{"formula": "OH-terminated amorphous HfO2 (6.7 OH nm⁻²)", "case": "surface O atom (bonded to 3 Hf; 3.9 Å below the adsorbate-free surface's top heavy atom) beside reacted GeCl4 (split into Cl3Ge (on O) and Cl (on Hf)), surface concentration Γ = 0.84 nm⁻²", "xc": "r2SCAN on r2SCAN+rVV10 geometries", "remark": "one small patch, and a learned potential made the glass; other products may be lower", "ground-state Bader charge of O [e]": -1.27, "Bader charge of O with the core hole (hole charge included) [e]": -0.78}